Within RPBE, the (110) surface of GaAlN2 (I-42d) (remark: on (110), next to Al and N) is found to have a final-state energy EFS for H₂ dissociation (adjacent fragments, RPBE) of -1.10 eV.